* tetragonal strontium titanate, Ag on the Ti site (AgTi), net spin 1 μB at charge 0 and 2 μB at charge -1: HSE06 + one-dimensional multiphonon theory (remark: one charge is never the lowest (negative U); the carrier changes its orbital on the way; depends on the cell's size; may include a distortion of the host itself; depends on where the coupling is taken; such values missed their lab check badly, and real capture can be far faster) direct nonradiative multiphonon electron capture cross section at T = 300 K, initial charge state 0 1.1e-19 cm², direct nonradiative multiphonon electron capture cross section at T = 150 K, initial charge state 0 3.5e-20 cm², direct nonradiative multiphonon electron capture cross section at T = 450 K, initial charge state 0 3.7e-19 cm², electron capture coefficient C_n at 300 K by direct multiphonon capture, initial charge state 0 1.3e-12 cm³/s, thermal activation energy of σ_n near 300 K, electron capture at q = 0 0.07 eV
* β-Si3N4 in P63/m, Al on Si's site next to a vacancy of N, on the N site with 3 Si neighbours at a mean 1.73 Å, net spin 0 μB at charge 0 and 1 μB at charge -1: HSE06 + one-dimensional multiphonon theory (remark: from an extrapolated curve; such values missed their lab check badly, and real capture can be far faster) direct nonradiative multiphonon electron capture cross section at T = 300 K, initial charge state 0 3.8e-18 cm², direct nonradiative multiphonon electron capture cross section at T = 150 K, initial charge state 0 1.8e-18 cm², direct nonradiative multiphonon electron capture cross section at T = 450 K, initial charge state 0 8.3e-18 cm², electron capture coefficient C_n at 300 K by direct multiphonon capture, initial charge state 0 5.3e-11 cm³/s, thermal activation energy of σ_n near 300 K, electron capture at q = 0 0.04 eV
* hexagonal lanthanum oxide, Ni on the La site (NiLa), net spin 2 μB at charge -1 and 1 μB at charge -2, in a metastable form at charge -2: r2SCAN + one-dimensional multiphonon theory with HSE06 coupling (remark: it has rearranged away from the named sites; one vibration describes it poorly; the carrier changes its orbital on the way; from an extrapolated curve; such values missed their lab check badly, and real capture can be far faster) direct nonradiative multiphonon electron capture cross section at T = 300 K, initial charge state -1 5e-15 cm²
* monoclinic ZrO2 in P21/c, interstitial N, net spin 0 μB at charge +1 and 1 μB at charge 0, in a metastable form at charge +1: r2SCAN + one-dimensional multiphonon theory with HSE06 coupling (remark: a lower electronic state was found; one charge is never the lowest (negative U); one vibration describes it poorly; from an extrapolated curve; other routes probably dominate; such values missed their lab check badly, and real capture can be far faster) direct nonradiative multiphonon electron capture cross section at T = 300 K, initial charge state +1 1.2e-20 cm²
* gallium nitride (GaN), Cd on the Ga site paired with a Ga vacancy (CdGa–VGa), net spin 1 μB at charge +1 and 0 μB at charge 0: HISS + one-dimensional multiphonon theory with HSE06 coupling (remark: the same atoms are lower as another defect; from an extrapolated curve; such values missed their lab check badly, and real capture can be far faster) direct multiphonon hole capture cross-section at 300 K, charge state 0 6.1e-17 cm²
* aluminum nitride (AlN), C on the Al site (CAl), net spin 1 μB at charge 0 and 0 μB at charge -1: HISS + one-dimensional multiphonon theory with HSE06 coupling (remark: from an extrapolated curve; other routes probably dominate; such values missed their lab check badly, and real capture can be far faster) direct multiphonon hole capture cross-section at 300 K, charge state -1 5.4e-22 cm²
* silicon (Si), Sn substitutional paired with a Cu interstitial (Sn(Si)–Cu(i)), net spin 0 μB at charge +1 and 1 μB at charge 0: r2SCAN + one-dimensional multiphonon theory with HSE06 coupling (remark: depends on the cell's size; from an extrapolated curve; other routes probably dominate; such values missed their lab check badly, and real capture can be far faster) direct nonradiative multiphonon electron capture cross section at T = 300 K, initial charge state +1 4.9e-15 cm²
* monoclinic HfO2 in P21/c, Nb on Hf's site next to Si on Hf's site, net spin 1 μB at charge +2 and 0 μB at charge +1: DD-r2SCAN + one-dimensional multiphonon theory with HSE06 coupling (remark: the same atoms are lower as another defect; the host also self-traps holes; from an extrapolated curve; such values missed their lab check badly, and real capture can be far faster) direct multiphonon hole capture cross-section at 300 K, charge state +1 6.3e-18 cm²
* alpha-alumina in R-3c, rhombohedral, Si on the Al site (SiAl), net spin 0 μB at charge +1 and 1 μB at charge 0: r2SCAN + one-dimensional multiphonon theory with HSE06 coupling (remark: one charge is never the lowest (negative U); from an extrapolated curve; other routes probably dominate; such values missed their lab check badly, and real capture can be far faster) direct nonradiative multiphonon electron capture cross section at T = 300 K, initial charge state +1 4.6e-19 cm²
* BN in F-43m, no. 216, Cu on the B site, spin magnetic moments of 3 and 2 μB in charge states +1 and 0, respectively: r2SCAN + one-dimensional multiphonon theory with HSE06 coupling (remark: such values missed their lab check badly, and real capture can be far faster) direct multiphonon hole capture cross-section at 300 K, charge state 0 3.2e-15 cm²
* 4H-silicon carbide, C on the Si site paired with Cl on the C site (CSi–ClC), on the hexagonal site of C and the quasi-cubic site of Si, net spin 0 μB at charge +3 and 1 μB at charge +2, in a metastable form at charge +2: r2SCAN + one-dimensional multiphonon theory with HSE06 coupling (remark: the repulsion is overstated; such values missed their lab check badly, and real capture can be far faster) direct multiphonon hole capture cross-section at 300 K, charge state +2 4.4e-21 cm²
* rutile TiO2 in P42/mnm, Pd on Ti's site, net spin 2 μB at charge +2 and 1 μB at charge +1: HSE06 + one-dimensional multiphonon theory (remark: the same atoms are lower as another defect; depends on the cell's size; the host also self-traps holes; from an extrapolated curve; such values missed their lab check badly, and real capture can be far faster) direct multiphonon hole capture cross-section at 300 K, charge state +1 3.8e-16 cm², direct multiphonon hole capture cross-section at 150 K, charge state +1 6.9e-17 cm², direct multiphonon hole capture cross-section at 450 K, charge state +1 7.9e-16 cm², direct multiphonon rate coefficient for hole capture at T = 300 K into the defect with initial charge q = +1 2.8e-09 cm³/s, apparent activation energy E_σ for hole capture at charge +1, from the cross-section near 300 K 0.05 eV
* ordered Hf0.5Zr0.5O2 in Pc, monoclinic, Mg on the Hf site paired with an O vacancy (MgHf–VO), on the O site with 2 Hf + 1 Zr neighbours at a mean 2.11 Å, net spin 1 μB at charge -1 and 0 μB at charge -2, in a metastable form at charge -2: HSE06 + one-dimensional multiphonon theory (remark: such values missed their lab check badly, and real capture can be far faster) direct nonradiative multiphonon electron capture cross section at T = 300 K, initial charge state -1 3.1e-16 cm², direct nonradiative multiphonon electron capture cross section at T = 150 K, initial charge state -1 1e-16 cm², direct nonradiative multiphonon electron capture cross section at T = 450 K, initial charge state -1 4.7e-16 cm², electron capture coefficient C_n at 300 K by direct multiphonon capture, initial charge state -1 2.7e-09 cm³/s, thermal activation energy of σ_n near 300 K, electron capture at q = -1 0.03 eV
* IGZO (InGaZnO4) in P2/m, monoclinic, Sn on the In site paired with Zn on the Ga site (SnIn–ZnGa), with its cations ordered, on the In site with 6 O neighbours at a mean 2.19 Å, net spin 1 μB at charge +1 and 0 μB at charge 0: DD-r2SCAN + one-dimensional multiphonon theory with HSE06 coupling (remark: the carrier changes its orbital on the way; other routes probably dominate; such values missed their lab check badly, and real capture can be far faster) direct nonradiative multiphonon electron capture cross section at T = 300 K, initial charge state +1 4.3e-24 cm²
* c-indium oxide, F on the O site paired with an In vacancy (FO–VIn), on the In site with 6 O neighbours at a mean 2.19 Å, net spin 1 μB at charge -1 and 0 μB at charge -2: DD-r2SCAN + one-dimensional multiphonon theory with HSE06 coupling (remark: one charge is never the lowest (negative U); other routes probably dominate; such values missed their lab check badly, and real capture can be far faster) direct nonradiative multiphonon electron capture cross section at T = 300 K, initial charge state -1 1.3e-18 cm²
* low quartz (silica), P on the Si site paired with a H interstitial (P(Si)–H(i)), net spin 1 μB at charge +1 and 0 μB at charge 0, in a metastable form at charge +1: r2SCAN + one-dimensional multiphonon theory with HSE06 coupling (remark: one charge is never the lowest (negative U); one vibration describes it poorly; from an extrapolated curve; such values missed their lab check badly, and real capture can be far faster) direct multiphonon hole capture cross-section at 300 K, charge state 0 1.4e-16 cm²
* rutile germanium dioxide in P4_2/mnm, tetragonal, Cu on the Ge site (CuGe), net spin 4 μB at charge +1 and 3 μB at charge 0: HSE06 + one-dimensional multiphonon theory (remark: from an extrapolated curve; such values missed their lab check badly, and real capture can be far faster) direct multiphonon hole capture cross-section at 300 K, charge state 0 3.8e-18 cm², direct multiphonon hole capture cross-section at 150 K, charge state 0 5.8e-20 cm², direct multiphonon hole capture cross-section at 450 K, charge state 0 2.7e-17 cm², direct multiphonon rate coefficient for hole capture at T = 300 K into the defect with initial charge q = 0 3.9e-11 cm³/s, apparent activation energy E_σ for hole capture at charge 0, from the cross-section near 300 K 0.14 eV
* cubic yttrium oxide in Ia-3, cubic, Al on the Y site (AlY), on the Y site with 6 O neighbours at a mean 2.28 Å, net spin 2 μB at charge +2 and 1 μB at charge +1: DD-r2SCAN + one-dimensional multiphonon theory with HSE06 coupling (remark: the host also self-traps holes; from an extrapolated curve; such values missed their lab check badly, and real capture can be far faster) direct multiphonon hole capture cross-section at 300 K, charge state +1 5.5e-19 cm²